| compound | system | functional | remark | result |
|---|---|---|---|---|
| nitrogen substituting for oxygen in amorphous InGaZnO₄ with a low density of 5.53 g/cm³ | at an O site originally bonded to Ga at 1.86 Å, Zn at 1.96 Å, In at 2.11 Å | DD-PBE0 | a learned potential made the glass; not checked against measurements, and a related check on crystals missed; one site in one model | reaction energy of filling the O vacancy (negative if favourable) (from ½N2, charge 0 when empty and -1 when filled, Fermi level at the conduction band minimum) -0.57 eV; reaction energy of filling the O vacancy (negative if favourable) (from ½N2, charge +2 when empty and -1 when filled, Fermi level at the conduction band minimum) -1.57 eV |
| a-SiO₂ slab with 4.1 surface OH per nm² | MoCl5 adsorbed on a full inhibitor layer of butanoic acid (bound by nPrCOOH + OH* → C4H7O2* + H2O; 3.4 per nm²), 1.45 nm² cell | HSE06-D3(BJ)//r2SCAN+rVV10 | not checked against measurements; one patch of a glass that a learned potential made; the slab has a lower form | molecular adsorption energy (negative if bound) -1.32 eV |